{"compound": "molybdenum", "space_group": "Im-3m", "system": "(100) cleavage with V replacing Mo atoms at the fracture plane, 2.52 V per nm² or 1 per 4 primitive cells of the plane, neutral cell, cut between atomic planes 1.58 Å apart", "method": "r2SCAN", "remark": "r2SCAN probably overstates the clean faces' magnetism", "rigid-body separation energy E_sep at a crack opening of 2.2 Å [J/m2]": 6.261, "unrelaxed cleavage energy at full separation [J/m2]": 7.396}
{"compound": "initially bare monoclinic HfO2(-111), after adding 5.3 HF per nm²", "system": "one impact of a neutral 25 eV Ar atom, incident along the normal, on a line that passes 1.68 Å from H 0.8 Å below the top and 1.51 Å from O 1.7 Å below the top, slab at 0 K, depths below the host's highest atom, negative above it", "method": "r2SCAN molecular dynamics", "remark": "one trajectory, not a mean", "shortest projectile–atom distance in the 40.2 fs snapshot [Å]": 2.10, "shortest projectile–atom distance in the 49.2 fs snapshot [Å]": 2.01, "shortest projectile–atom distance in the 58.2 fs snapshot [Å]": 2.10, "shortest projectile–atom distance in the 67.2 fs snapshot [Å]": 2.40, "shortest projectile–atom distance in the 85.2 fs snapshot [Å]": 3.27, "shortest projectile–atom distance in the 94.2 fs snapshot [Å]": 3.59}
{"compound": "unsupported 6-cation-layer (111) slab cleaved from ferroelectric o-HfO2 (Pca21)", "system": "polar axis c, with 1 × (OH⁻ added on the positive face and H⁺ added on the negative face), doped with 1 La for Hf and 1 interstitial H per 45 Å² cell, dopants in the middle layers", "method": "r2SCAN+rVV10", "remark": "not checked against measurements", "solution energy with chemical potentials set by H2O, hexagonal La2O3 and monoclinic HfO2 [eV per La]": 0.565}
{"compound": "parallel bilayer of GaSe-type AlS on GaS in AbbA CaaC stacking", "system": "sites lettered from the bottom, anions in capitals, strained to a common lattice", "method": "optB86b-vdW", "remark": "not checked against measurements", "relative energy with respect to AbbA BccB stacking [meV per unit cell]": -0.44, "interlayer distance between facing atomic planes [Å]": 3.151, "Δφ (electrostatic potential in vacuum, above minus below) [mV]": 29.3, "frequency of the shearing vibration between rigid layers [1/cm]": 18.5, "interlayer breathing frequency ωLB in the rigid-layer model [1/cm]": 35.7}
{"compound": "noncentrosymmetric orthorhombic Pca2₁ polymorph of ZrO2", "system": "(101) film at -3% biaxial strain, uniform polarization reversal with oxygen crossing the cation planes, through Pbcm", "method": "LDA", "remark": "not checked against measurements", "switching barrier Eb [meV per formula unit]": 93.0, "Psp (half the switching charge along c) [μC/cm²]": 63.1}
{"compound": "amorphous In-Zn oxide (In:Zn = 1:2)", "system": "Zn atom (bonded to 5 O; to 6 O without the defect; 2.29 Å from the defect) at an O vacancy with one H 2.9 Å away (charge -1; as H on metal; the missing O was bonded to 4 Zn; the metals nearest to the vacant site are Zn at 1.5 Å, Zn at 1.6 Å, Zn at 1.8 Å, Zn at 2.3 Å and Zn at 3.2 Å)", "method": "LAK on r2SCAN geometries", "remark": "such values missed their lab check; a learned potential made the glass; it may ionize in a larger cell; metals trap two of the electrons, and in HSE06 such forms are almost never as stable as charge +1", "⁶⁷Zn C_Q [MHz]": -20.5}
{"compound": "ruthenium", "space_group": "P63/mmc", "system": "brittle cleavage parallel to the (11-22) crystallographic plane, cut between atomic planes 1.14 Å apart", "method": "r2SCAN", "bonds cut per unit area of the cleavage plane [per nm²]": 59.2, "constrained (uniaxial-strain) modulus M normal to the plane [GPa]": 603}
{"compound": "underdense amorphous InGaZnO4 of density 4.75 g/cm³", "system": "Zn atom (bonded to 4 O; 1.98 Å from the defect) at an O vacancy (charge +2; the missing O was bonded to 1 In and 3 Zn; nearest metals Zn at 2.0 Å, Zn at 2.5 Å, In at 2.5 Å, Zn at 2.9 Å and Zn at 3.2 Å)", "method": "r2SCAN", "remark": "not checked against measurements; a learned potential made the glass; without the cell's charged background, about 0.2 eV higher per unit of positive charge; with the core hole its sign may differ", "Zn 1s BE shift (initial state only) vs. mean Zn BE of the defect-free film [eV]": -0.07, "Zn 1s binding energy shift in the initial-state approximation, relative to the same atom without the defect [eV]": -0.26}